{"compound": "GaCl3 adsorbed on bare monoclinic ZrO2(-111)", "system": "coverage 0.75 per nm², intact", "method": "rev-vdW-DF2//r²SCAN+rVV10", "remark": "not checked against measurements; counts from the monomer, though the vapour can be largely dimers", "electronic adsorption energy ΔE_ads, exothermic negative [eV]": -2.51}
{"compound": "H2 adsorbed on Al/Ir-terminated IrAl(110) precovered with 2.9 N(CH3)2 per nm²", "system": "1.02 nm² cell", "method": "RPBE//rev-vdW-DF2", "remark": "the same calculation in rev-vdW-DF2 missed its lab check on clean surfaces", "adsorbate binding energy (negative = attractive) [eV]": 0.00}
{"compound": "Si(OEt)4 adsorbed on bare GaN(10-10)", "system": "coverage 0.55 per nm², intact", "method": "r²SCAN+rVV10", "remark": "not checked against measurements; partly dissociated, with a bond stretched by over 18%", "electronic adsorption energy ΔE_ads, exothermic negative [eV]": -3.61}
{"compound": "PH₃ adsorbed on a fluorinated MgO(111) surface with 13.1 F per nm² in bridging sites", "system": "coverage 1.09 per nm², intact", "method": "rev-vdW-DF2//r²SCAN+rVV10", "remark": "not checked against measurements", "electronic adsorption energy ΔE_ads, exothermic negative [eV]": -0.13}
{"compound": "cyclo[CH(CH₃)CH₂CH₂CH₂CH₂]* on Si-terminated HfSi(210) (b < c < a setting)", "method": "RPBE//rev-vdW-DF2", "remark": "the same calculation in rev-vdW-DF2 missed its lab check", "adsorbate binding energy (negative = attractive) [eV]": 0.29, "energy of formation from CH₄(g) and H₂(g) [eV]": 5.14}
{"compound": "SiH₂I₂(ads) on (Co,Si)-terminated CoSi(100) (Si precoverage = 13.7 atoms/nm²)", "system": "1.17 nm² cell", "method": "rev-vdW-DF2", "remark": "this method missed its lab check on clean surfaces", "adsorbate binding energy (negative = attractive) [eV]": -0.62}
{"compound": "HCOOH on the Ir(111) surface at a hexafluoroacetylacetonate precoverage of 1.9 nm⁻²", "system": "1.61 nm² cell, hfac: hexafluoroacetylacetonate", "method": "RPBE//rev-vdW-DF2", "remark": "the same calculation in rev-vdW-DF2 missed its lab check on clean surfaces", "adsorbate binding energy (negative = attractive) [eV]": 0.12}
{"compound": "SiMe3Cl adsorbed on Si(111), with one F on each top Si atom", "system": "coverage 0.87 per nm², intact", "method": "RPBE-D3//r²SCAN+rVV10", "remark": "not checked against measurements; an idealized termination", "electronic adsorption energy ΔE_ads, exothermic negative [eV]": -0.24}